DFT results

[PBE] sodium manganese dioxide (space group P2/c), Pb substituting for Na, site fraction 1/8: substitutional energy = 3.60 eV
[SevenNet-0 (machine-learned potential)] AlB3N4 (space group Pm), Hg substituting for Al, 1 in 4 (remark: doubtful: it includes the strain energy of another functional's geometry): substitutional energy = 5.73 eV
[BLYP] AlBN2 (space group Pmc21), Si substituting for B, site fraction 1/16 (remark: doubtful: it includes the strain energy of another functional's geometry): substitutional energy = 2.32 eV
[PBE+D3(BJ)] SnGeSiN4 (space group Pm), Bi substituting for Ge (site 2 of 2), site fraction 1/4 (remark: doubtful: it includes the strain energy of another functional's geometry): substitutional energy = 3.08 eV
[SevenNet-l3i5 (machine-learned potential)] GeSi3O8 (space group C2), Ag substituting for Si (site 2 of 2), 1 in 6: substitutional energy = 10.86 eV
[PBE] RuAl2 (space group I4/mmm), Ag substituting for Ru, -0.5% (001) epitaxial strain, dopant fraction 1/9 (remark: doubtful: it includes the strain energy of another functional's geometry): substitutional energy = 2.79 eV
[PBE] TiRu3O8 (space group Cmmm), N substituting for O (site 3 of 3), site fraction 1/16 (remark: doubtful: it includes the strain energy of another functional's geometry): substitutional energy = 1.91 eV
[SevenNet-0 (machine-learned potential)] hexagonal lithium peroxide, N substituting for O, site fraction 1/16: substitutional energy = 2.97 eV
[PBE] Ga3AlN3As (space group P3m1), O substituting for N (site 3 of 3), site fraction 1/12: substitutional energy = -1.24 eV
[LDA] ZnSnO3 (space group R32), In substituting for Sn, 1 in 8 (remark: doubtful: it includes the strain energy of another functional's geometry): substitutional energy = 1.78 eV
[r²SCAN+rVV10] ordered In0.5Ga0.5As0.5Sb0.5 (space group R3m), Be substituting for Ga, site fraction 1/7 (remark: doubtful: it includes the strain energy of another functional's geometry): substitutional energy = 0.50 eV
[PBEsol] indium(III) arsenide (space group P3m1), N substituting for As, site fraction 1/18 (remark: doubtful): substitutional energy = 1.22 eV
[PET-OMat-S (machine-learned potential)] ordered TiSi0.75Ge0.25 (space group Fmmm), Sb substituting for Ge, site fraction 1/4: substitutional energy = 0.86 eV
[PBE] Zn3Si2GeN6 (space group P31m), Al substituting for Si, 1 in 6: substitutional energy = -0.65 eV
[MACE-MPA-0 (machine-learned potential)] Ga3Nb3N8 (space group Pm), Sn substituting for Ga (site 2 of 3), site fraction 1/6: substitutional energy = 1.23 eV
[r2SCAN] calcium diazenide (space group I4/mmm), B substituting for N, site fraction 1/16: substitutional energy = -0.09 eV